DFT results

PBEsol run on S₃SnSr in R3̄, substitutional vanadium impurity at the Sn site, 1/6 substitution finished: substitution energy = -0.84 eV
GAM run on Fe₄P₄Ti₃ in Immm, substitutional vanadium impurity at the Ti site (6-fold site), 1/9 substitution (remark: doubtful: it includes the strain energy of another functional's geometry) finished: substitution energy = 0.96 eV
PBEsol run on GeSi in P4̄m2, Bi_Ge center (next to 4 Si), 1/32 substitution (remark: doubtful) finished: substitution energy = 1.37 eV
PET-OMat-S (machine-learned potential) run on Cu₂HgS₄Sn in I4̄2m, Pt_Sn center, 1/5 substitution finished: substitution energy = 1.64 eV
PBEsol run on Ca2Pd4SnSi3 in P-4m2, Ge substituting for Si (5-fold site), 1 in 12 finished: substitution energy = 0.23 eV
r2SCAN+SOC run on Cd₂Hg₅Te₇ in I4̄m2, Tl_Hg center (site 1 of 3), 1/10 substitution (remark: doubtful: it includes the strain energy of another functional's geometry) finished: substitution energy = 0.48 eV
PBEsol run on chalcopyrite CuGaSe₂, Al_Ga center, 1/8 substitution finished: substitution energy = -0.57 eV
r2SCAN run on Co₆NbPt₃Ti₂ in Pm, Fe_Pt center (next to 8 Co, 2 Nb and 2 Ti), 1/6 substitution (remark: doubtful: the cells may be in different spin or electronic states, so their differences needn't come from the stated change) finished: substitution energy = -0.11 eV
r2SCAN+rVV10 run on Cr3MnGa2 in P4mm, Al substituting for Ga (next to 6 Cr, 4 Ga and 4 Mn), 1 in 8 finished: substitution energy = -0.34 eV
MS1 run on Ag2FeSnS4 in Fmm2, Ge substituting for Sn, 1 in 4 (remark: doubtful: it includes the strain energy of another functional's geometry) finished: substitution energy = 0.10 eV
PBEsol run on LaFeSi2 in Cmcm, As substituting for Si (5-fold site), 1 in 16 finished: substitution energy = -0.07 eV
r2SCAN run on HfPd₆Sc in P4/mmm, Au_Pd center (next to 4 Hf and 8 Pd), 1/24 substitution (remark: doubtful) finished: substitution energy = 0.25 eV
r2SCAN run on wurtzite BP, As_B center, 1/24 substitution finished: substitution energy = 4.93 eV
HSE06 run on ScSi2 in C2/c, Hf substituting for Sc, 1 in 16 finished: substitution energy = -0.37 eV
LDA run on La2CuO4 in Cmce, Pb substituting for La, 1 in 8 (remark: doubtful: it includes the strain energy of another functional's geometry) finished: substitution energy = 6.11 eV
HSE06 run on Sr4Zn in Pm-3m, Ga substituting for Zn, 1 in 8 finished: substitution energy = -0.51 eV
PBEsol run on Ni2SiO4 in Fd-3m, Te substituting for Ni, 1 in 8 finished: substitution energy = 2.99 eV
r2SCAN+rVV10 run on orthorhombic CuGeO3 in Pmma, As substituting for Ge, 1 in 8 (remark: not the ground state) finished: substitution energy = 2.25 eV
LDA run on Au₅Mg₄Y in P4/mmm, Al_Mg center (next to 8 Au and 6 Mg), 1/16 substitution (remark: doubtful: it includes the strain energy of another functional's geometry) finished: substitution energy = 0.23 eV
r2SCAN+D3(BJ)-ATM+SOC run on NbS₅Te₃W₃ in P3m1, P_S center (site 3 of 5), 1/15 substitution finished: substitution energy = 1.38 eV
r2SCAN-L run on InAlBP3 in P3m1, S substituting for P (next to 1 B), 1 in 27 (remark: doubtful: it includes the strain energy of another functional's geometry) finished: substitution energy = 0.25 eV
r2SCAN+SOC run on CHf₃P in Cmcm, B_C center, 1/6 substitution (remark: doubtful: it includes the strain energy of another functional's geometry) finished: substitution energy = 1.04 eV
HSE06 run on Ge₄Ni₄Pd₃ in Imm2, Si_Ge center (9-fold site), 1/12 substitution finished: substitution energy = -0.54 eV
LDA run on Ag₃PS₄ in Pmn2₁, Cr_Ag center (site 1 of 2), 1/12 substitution (remark: doubtful: it includes the strain energy of another functional's geometry) finished: substitution energy = 0.81 eV